Computed values

According to HSE06 hybrid DFT, Sc on Ga's site next to a vacancy of Ga in wurtzite GaN [P63mc] (charge 0, spin 3/2, about Cs symmetry, nucleus: Ga with 4 N at 1.92 to 1.95 Å, 1.92 Å from the atom with the most spin, mean of 2 alike) (remark: the isotropic part lacks core polarization) has a ⁶⁹Ga A-tensor eigenvalue of least magnitude of -33.3 MHz, a middle principal value of A(⁶⁹Ga) by magnitude of -33.7 MHz and a ⁶⁹Ga principal hyperfine coupling constant (largest in magnitude) of -34.4 MHz. According to HSE06 hybrid DFT, Li on Ga's site next to Sn on Ga's site in beta-Ga2O3 [C2/m] (charge 0, spin 1/2, on the Ga site with 6 O at a mean 2.00 Å and the Ga site with 6 O at a mean 2.00 Å, about C1 symmetry, nucleus: Ga with 4 O at 1.81 to 1.90 Å, 1.9 Å from the atom with the most spin) (remark: the isotropic part lacks core polarization) has a ⁶⁹Ga A-tensor eigenvalue of least magnitude of -81.1 MHz, a middle principal value of A(⁶⁹Ga) by magnitude of -86.2 MHz and a ⁶⁹Ga principal hyperfine coupling constant (largest in magnitude) of -89.6 MHz. At the HSE06 hybrid DFT level, the (O_As–Si_As) defect complex in cubic GaAs (charge -1, spin 1/2, about C1 symmetry, nucleus: Ga with 4 As at 2.45 to 2.46 Å, 4.05 Å from the atom with the most spin, the lower in isotropic coupling's size of 2 such) (remark: this charge is never the stable one; the isotropic part lacks core polarization) shows a ⁶⁹Ga A-tensor eigenvalue of least magnitude of 112 MHz, a middle principal value of A(⁶⁹Ga) by magnitude of 114 MHz and a ⁶⁹Ga principal hyperfine coupling constant (largest in magnitude) of 130 MHz.